First-principles data

| compound | space group | case | functional | remark | result |
|---|---|---|---|---|---|
| monoclinic In5AlAs2Sb4 | Pm, #6 | substitutional Pb impurity at the In site (Pb_{In}) (site 1 of 5), 1/10 substitution | DFT-HSE06 | - | calculated energy gap between occupied and unoccupied states 0.000 eV |
| Na2TlBiI6 | R3 | neutral H interstitial, 30-atom cell | DD-r²SCANH | - | calculated energy gap between occupied and unoccupied states 2.186 eV; net spin magnetization integrated over the cell 1 μB; highest spin magnetic moment among all atomic sites 0.469 μB |
| trigonal Rb2LiTiCl6 | P-3m1, #164 | (10-10) slab, film thickness 12.1 Å | DFT-r2SCAN | - | highest spin magnetic moment among all atomic sites 0.855 μB |
| Cu2InSn | Pmmn | (001) surface, 14.3 Å film | DFT-r2SCAN | - | nearest-neighbor distance averaged over all atoms 2.568 angstrom; z_max − z_min of the slab's atomic positions 12.55 angstrom; shortest interatomic distance 2.463 angstrom |
| hexagonal TmH3 | P63/mmc, #194 | substitutional Sr impurity at the Tm site (Sr_{Tm}), 1/6 substitution | HISS | - | spin polarisation in the vicinity of the Fermi level 8.72 %; net spin magnetization integrated over the cell 9.546 μB; highest spin magnetic moment among all atomic sites 1.957 μB |
| rhombohedral RbNaTlBi | R3m, #160 | - | rev-vdW-DF2 | doubtful: it includes the strain energy of another functional's geometry | enthalpy of formation -0.29 eV per atom |
| orthorhombic RbTlAu2I4 | I222, #23 | (001) slab, film thickness 4.3 Å | SCAN+rVV10 | doubtful: it includes the strain energy of another functional's geometry | surface formation energy 0.15 J/m^2 |
| tetragonal Ba2MnWO6 | I4/mmm, #139 | substitutional N impurity at the O site (N_{O}), 1/18 substitution | PBE0 | not the ground state | calculated largest gap near EF 1.545 eV; calculated energy gap between occupied and unoccupied states 1.545 eV; net spin magnetization integrated over the cell 14 μB; highest spin magnetic moment among all atomic sites 4.318 μB |